## WMoSe4 (space group Pmma)
r2SCAN results
largest principal effective mass of holes: 1.03 m_0
vertical energy spacing from the valence band edge to the next band below: 0.82 eV
minimum CB to CB+1 separation ΔE_min around the CBM: 0.02 eV
smallest energy separation to the next band among states near the valence band maximum: 0.31 eV
larger of the average electron and hole effective masses: 1.02 m_0

## La2FePdO6 (space group C2/m, no. 12)
r2SCAN results
largest principal effective mass of holes: 2.45 m_0
vertical energy spacing from the valence band edge to the next band below: 1.53 eV
minimum CB to CB+1 separation ΔE_min around the CBM: 0.93 eV
smallest energy separation to the next band among states near the valence band maximum: 1.16 eV

## KTlSe (space group Pnma)
r2SCAN results
largest principal effective mass of holes: 0.54 m_0
vertical energy spacing from the valence band edge to the next band below: 0.77 eV
minimum CB to CB+1 separation ΔE_min around the CBM: 0.00 eV
smallest energy separation to the next band among states near the valence band maximum: 0.60 eV
energy separation between the CBM and the opposite-spin conduction band edge: 0.00 eV
magnitude of the exchange splitting of the valence band edge: 0.00 eV

## LuSc(BO3)2 (space group P2/c, no. 13)
r2SCAN results
largest principal effective mass of holes: 2.89 m_0
vertical energy spacing from the valence band edge to the next band below: 0.34 eV
minimum CB to CB+1 separation ΔE_min around the CBM: 0.11 eV
smallest energy separation to the next band among states near the valence band maximum: 0.03 eV
energy separation between the CBM and the opposite-spin conduction band edge: 0.00 eV
magnitude of the exchange splitting of the valence band edge: 0.00 eV

## Sr3SiO (space group Imma, no. 74)
r2SCAN results
largest principal effective mass of holes: 0.30 m_0
vertical energy spacing from the valence band edge to the next band below: 0.05 eV
minimum CB to CB+1 separation ΔE_min around the CBM: 0.00 eV
smallest energy separation to the next band among states near the valence band maximum: 0.00 eV
larger of the average electron and hole effective masses: 0.22 m_0

## BiMnS2Br (space group C2/m, no. 12)
r2SCAN+rVV10 results
largest principal effective mass of holes: 3.28 m_0
vertical energy spacing from the valence band edge to the next band below: 0.21 eV
minimum CB to CB+1 separation ΔE_min around the CBM: 0.18 eV
smallest energy separation to the next band among states near the valence band maximum: 0.14 eV

## I-copper tungsten selenide
r2SCAN results
largest principal effective mass of holes: 16.082 m_0
vertical energy spacing from the valence band edge to the next band below: 0.06 eV

## gallium antimonate (space group I4_1md, no. 109)
r2SCAN results
largest principal effective mass of holes: 2.07 m_0
vertical energy spacing from the valence band edge to the next band below: 0.63 eV
minimum CB to CB+1 separation ΔE_min around the CBM: 3.22 eV
smallest energy separation to the next band among states near the valence band maximum: 0.53 eV
energy separation between the CBM and the opposite-spin conduction band edge: 0.00 eV
magnitude of the exchange splitting of the valence band edge: 0.00 eV

## calcium tin oxide (space group R3c, no. 161)
r2SCAN results
largest principal effective mass of holes: 3.27 m_0
vertical energy spacing from the valence band edge to the next band below: 0.36 eV
minimum CB to CB+1 separation ΔE_min around the CBM: 3.36 eV
smallest energy separation to the next band among states near the valence band maximum: 0.24 eV

## SrBe3O4 (space group P-62c)
r2SCAN results
largest principal effective mass of holes: 3.23 m_0
vertical energy spacing from the valence band edge to the next band below: 0.00 eV
minimum CB to CB+1 separation ΔE_min around the CBM: 0.57 eV
smallest energy separation to the next band among states near the valence band maximum: 0.00 eV
energy separation between the CBM and the opposite-spin conduction band edge: 0.00 eV
magnitude of the exchange splitting of the valence band edge: 0.00 eV

## calcium metagermanate wollastonite (space group P-1, no. 2)
r2SCAN results
remark: or more
largest principal effective mass of holes: 50 m_0

## ThCoBi (space group F-43m)
r2SCAN+rVV10 results
largest principal effective mass of holes: 1.29 m_0
vertical energy spacing from the valence band edge to the next band below: 0.00 eV
minimum CB to CB+1 separation ΔE_min around the CBM: 0.34 eV
smallest energy separation to the next band among states near the valence band maximum: 0.00 eV
larger of the average electron and hole effective masses: 1.29 m_0

## LiHf2N3 (space group Cmcm)
r2SCAN results
remark: or more
largest principal effective mass of holes: 50 m_0

## defect chalcopyrite HgAl2S4
r2SCAN+rVV10 results
largest principal effective mass of holes: 2.35 m_0
vertical energy spacing from the valence band edge to the next band below: 0.32 eV
minimum direct CB1–CB2 splitting near the CBM: 1.36 eV
smallest energy separation to the next band among states near the valence band maximum: 0.00 eV

## PbThI6 (space group P-31c, no. 163)
r2SCAN+rVV10 results
largest principal effective mass of holes: 0.73 m_0
vertical energy spacing from the valence band edge to the next band below: 0.32 eV
minimum CB to CB+1 separation ΔE_min around the CBM: 0.11 eV
smallest energy separation to the next band among states near the valence band maximum: 0.21 eV
limited DOS effective mass of electrons: 2.12 m_0

## NiSnS2Br2 (space group R-3m, no. 166)
r2SCAN+rVV10 results
remark: or more
largest principal effective mass of holes: 50 m_0

## BiMnTe2I (space group P3m1, no. 156)
r2SCAN+rVV10 results
largest principal effective mass of holes: 4.39 m_0
vertical energy spacing from the valence band edge to the next band below: 0.20 eV
minimum CB to CB+1 separation ΔE_min around the CBM: 0.14 eV
smallest energy separation to the next band among states near the valence band maximum: 0.03 eV

## Cs2MnGeCl6 (space group Amm2)
r2SCAN+rVV10 results
largest principal effective mass of holes: 4.60 m_0
vertical energy spacing from the valence band edge to the next band below: 1.49 eV
minimum CB to CB+1 separation ΔE_min around the CBM: 0.01 eV
smallest energy separation to the next band among states near the valence band maximum: 1.30 eV
energy separation between the CBM and the opposite-spin conduction band edge: 0.00 eV
magnitude of the exchange splitting of the valence band edge: 0.00 eV

## half-Heusler lithium zinc antimonide
r2SCAN results
largest principal effective mass of holes: 0.26 m_0
vertical energy spacing from the valence band edge to the next band below: 0.00 eV
minimum CB to CB+1 separation ΔE_min around the CBM: 0.18 eV
smallest energy separation to the next band among states near the valence band maximum: 0.00 eV
larger of the average electron and hole effective masses: 0.29 m_0

## double perovskite Ca2ZnWO6
r2SCAN results
largest principal effective mass of holes: 2.66 m_0
vertical energy spacing from the valence band edge to the next band below: 0.08 eV
minimum CB to CB+1 separation ΔE_min around the CBM: 0.05 eV
smallest energy separation to the next band among states near the valence band maximum: 0.00 eV
energy separation between the CBM and the opposite-spin conduction band edge: 0.00 eV
magnitude of the exchange splitting of the valence band edge: 0.00 eV

## hexagonal yttrium oxide sulfide (space group P-3m1, no. 164)
r2SCAN results
largest principal effective mass of holes: 6.62 m_0
vertical energy spacing from the valence band edge to the next band below: 0.00 eV
minimum CB to CB+1 separation ΔE_min around the CBM: 2.03 eV
smallest energy separation to the next band among states near the valence band maximum: 0.00 eV

## Ba2HfO4 (space group I4/mmm)
r2SCAN results
largest principal effective mass of holes: 3.37 m_0
vertical energy spacing from the valence band edge to the next band below: 0.52 eV
minimum CB to CB+1 separation ΔE_min around the CBM: 0.16 eV
smallest energy separation to the next band among states near the valence band maximum: 0.23 eV

## InSb2S4Cl (space group C2/m, no. 12)
r2SCAN+rVV10 results
largest principal effective mass of holes: 4.57 m_0
vertical energy spacing from the valence band edge to the next band below: 0.28 eV
minimum CB to CB+1 separation ΔE_min around the CBM: 0.03 eV
smallest energy separation to the next band among states near the valence band maximum: 0.07 eV
average in-plane electron effective mass: 0.34 m_0

## AlSiP3 (space group Pnma, no. 62)
r2SCAN results
largest principal effective mass of holes: 4.49 m_0
vertical energy spacing from the valence band edge to the next band below: 0.02 eV
minimum CB to CB+1 separation ΔE_min around the CBM: 0.00 eV
smallest energy separation to the next band among states near the valence band maximum: 0.00 eV
energy separation between the CBM and the opposite-spin conduction band edge: 0.00 eV
magnitude of the exchange splitting of the valence band edge: 0.00 eV